{"formula": "SnZr₂CGe₂", "sg": "P3m1, no. 156", "xc": "optB86b-vdW", "DOS within ~0.2 eV of EF [states/eV per atom]": 0.576}
{"formula": "Cu2SnHfO4", "sg": "Cm", "xc": "rev-vdW-DF2", "DOS within ~0.2 eV of EF [states/eV per atom]": 0.192}
{"formula": "Mn3Se2", "sg": "P4mm", "case": "+2.25% shear strain between [100] and [001]", "xc": "DFT-PBE", "DOS within ~0.2 eV of EF [states/eV per atom]": 0.717, "spin polarisation of the electronic states near the Fermi level [%]": -29.04, "highest spin moment of any atom [μB]": 2.417}
{"formula": "InS (indium monosulfide)", "case": "nanosheet", "xc": "DFT-PBE", "softest optical mode frequency at q = 0 (negative if unstable) [cm⁻¹]": 42.83}